How well do first-principles methods describe PdP3 (Im-3)?

### Density
| source | value | notes |
|---|---|---|
| r2SCAN | 4.84 g/cm³ | calculated |
| PBEsol | 4.96 g/cm³ | calculated |
| expt. | 5.787 g/cm³ | x-ray |

### Lattice constant a
| source | value | notes |
|---|---|---|
| r2SCAN | 8.18 Å | calculated |
| expt. | 7.705 Å | skutterudite, X-ray powder diffraction |